Simulation summary

At the r2SCAN+rVV10 level, Ti(0001) [P6_3/mmc]/TaN(11-20) [P-6m2] shows an interface separation energy of 5.15 J m⁻², a d_min (film–substrate) of 2.23 Å and a contact potential across the interface of 0.0216 eV.
According to r2SCAN+rVV10, HfO2(110) [Pca2_1]/BaZnOS(010) [Cmcm] has an interface separation energy of 1.05 J m⁻², a d_min (film–substrate) of 2.47 Å and a potential step due to the interface dipole of -0.989 eV.
According to r2SCAN+rVV10, Fm-3m KF(100) on 4H SiC(11-20) has an interface separation energy of 1.05 J m⁻², a d_min (film–substrate) of 1.74 Å and a potential step due to the interface dipole of -4.52 eV.
According to r2SCAN+rVV10, Fm-3m Na2Se(111) on P-3m1 BaMg2Bi2(0001) has an interface separation energy of 0.919 J m⁻², a d_min (film–substrate) of 2.66 Å and a potential step due to the interface dipole of -1.49 eV.